DFT results

HSE06 hybrid DFT run on BaFeO6I (P312) (remark: not the ground state) finished: largest spin moment on one atom = 4.173 μB
HSE03 run on trigonal W3VS7Te (P3m1) finished: largest spin moment on one atom = 1.000 μB